Bi4O5S in Pmn21 was studied in r²SCAN+rVV10, where its magnetic moment per atom equals 0.00 μB per atom.
cerium(IV) orthosilicate (CeSiO$_4$) in I4$_1$/amd was studied in PBE, where its magnetic moment per atom equals 0.00 μB per atom.
Within r²SCAN, N$_2$S$_4$Sc$_3$Zr$_3$ in R3m is found to have a magnetic moment per atom of 0.00 μB per atom.
Within r²SCAN+rVV10, AgAs$_2$YZn in P3m1 is found to have a magnetic moment per atom of 0.00 μB per atom.